Simulation summary

formula, space group, system, theory, remark, ionisation energy [eV]
In2Si2TeS5, -, sheet, PBEsol+D3(BJ), doubtful, 6.14
AlGaNP, Pmc21, "(110) surface, 12.1 Å slab", r2SCAN, -, 5.43
InAgSTe, Cc, "(010) surface, 13.0 Å slab", HSE06, -, 6.03
Ga6P2As3Sb, Cm, "(010) surface, 17.9 Å slab", r2SCAN, -, 4.99
ordered In0.6Ga0.4As0.2Sb0.8, Imm2, "(100) surface, 6.7 Å slab", BEEF-vdW, -, 4.76
Sn3S4Se2, R3, "nanosheet, N = 2 layers", r2SCAN+D3(BJ), doubtful, 6.46
Pd2Sr3As3, Cmcm, "(110) surface, 8.1 Å slab", r2SCAN, -, 3.23
Cd2Sr3P4, C2/m, "(010) surface, 8.6 Å slab", PBEsol, -, 3.20